Computed values

Calculations on an O atom (neighbours Ga at 1.86 Å (which has 3 O), In at 2.12 Å (5 O), In at 2.19 Å (5 O); 3.13 Å from the defect) at an O vacancy (charge 0; the missing O was bonded to 1 In, 1 Ga and 2 Zn; nearest metals Ga at 1.5 Å, In at 1.9 Å, Zn at 2.4 Å, Zn at 2.5 Å and Zn at 3.6 Å) in underdense amorphous InGaZnO4 of density 5.24 g/cm³ with HSE06 on r²SCAN geometries (remark: such values missed their lab check; a learned potential made the glass) yield a ¹⁷O quadrupole coupling C_Q (eQV_zz/h) of 5.79 MHz and an asymmetry parameter of the nuclear quadrupole interaction of 0.38.